{"compound": "GeS₂ in non-crystalline form", "system": "reaction Ge-S + HF → Ge-F + H-S of one molecule with one Ge-S bond, at one 2.14 Å bond picked for a low product, with the attacked Ge bonded to 3 S, and the leaving S to 2 Ge at an angle of 100° to the bond, in the product", "method": "r2SCAN+rVV10", "remark": "a learned potential made the glass; the molecule splits at another bond first; the attacked bond doesn't fully break", "leaving-group distance d(Ge–S_lg) at the attacked Ge [Å]": 2.33, "separation between the Ge under attack and the incoming molecule's F [Å]": 1.74, "F–H distance (F from the molecule, H the transferred atom) [Å]": 2.73, "r(leaving S···transferred H) [Å]": 1.36}